Q: What does rev-vdW-DF2 give for monoclinic VSnS₂Se₂ in Pm, monoclinic (+4.5% biaxial strain in the (100) plane, other dimensions held)?
A: The average distance from each atom to its closest neighbor is 2.476 angstrom, the smallest first-neighbour distance of selenium is 2.402 angstrom and the longest Se bond length in the first coordination shell is 2.736 angstrom.